PtTa2O7 (C2/c)
functional: r²SCAN
ΔH<sub>f</sub>: -2.33 eV atom⁻¹

Ti<sub>2</sub>ZnBi (I4/mmm, No. 139)
functional: r²SCAN
average volume per atom: 21.7 Å3/atom

LiPt3Cu (P3m1)
functional: r²SCAN
K<sub>0</sub>: 176 GPa

monoclinic LaGeO2N (C2/c)
functional: HSE
computed bandgap: 4.61 eV

Ti<sub>3</sub>NbC<sub>3</sub>N (Pm-3m, No. 221)
functional: r²SCAN
shear modulus: 213 GPa
Young's modulus: 512 GPa

Al<sub>2</sub>HfO<sub>5</sub> (Pbam, No. 55)
functional: r²SCAN
ΔH<sub>f</sub>: -3.42 eV atom⁻¹

Ga2ZrSe4 (P3m1)
functional: HSE
computed bandgap: 1.16 eV

PaBO<sub>4</sub> (I4<sub>1</sub>/a, No. 88)
functional: r²SCAN
ΔH<sub>f</sub>: -3.15 eV atom⁻¹

Ac<sub>2</sub>Si<sub>2</sub>S<sub>7</sub> (P2<sub>1</sub>/c, No. 14)
functional: r²SCAN
average volume per atom: 24.1 Å3/atom

zirconium digermanide (Fddd, No. 70)
functional: r²SCAN
average vacancy-set energy: 2.13 eV

BiTi<sub>3</sub>O<sub>6</sub> (P-1, No. 2)
functional: r²SCAN
average volume per atom: 15.2 Å3/atom

Na<sub>3</sub>Ca<sub>3</sub>NbO<sub>7</sub> (R3, No. 146)
functional: HSE
average volume per atom: 12.8 Å3/atom

NaHg2AlTe4 (I-42m), face: (0 0 1)
functional: r2SCAN+rVV10
remark: with most of the surface rearranged
average surface energy γ<sub>avg</sub> of the Wulff particle: 0.26 J/m^2
Wulff area ratio A<sub>hkl</sub>/A<sub>total</sub> for the dominant form: 48 %
flatness of the equilibrium crystal habit: 1.37
elongation of the Wulff shape: 1
equilibrium crystal shape (ECS) sphericity Ψ: 0.90
formation energy E<sub>f</sub> of 5 nm NPs: -0.387 eV atom⁻¹

Ba2RhGa (R3m), (0001) surface
functional: r2SCAN+rVV10
E<sub>surf</sub>: 0.29 J/m^2

LiTa2S6 (P-31m)
functional: r2SCAN+D4
average volume per atom: 20.0 Å3/atom

ScTiC<sub>2</sub> (I4<sub>1</sub>/amd, No. 141)
functional: r²SCAN
ΔH<sub>f</sub>: -0.60 eV atom⁻¹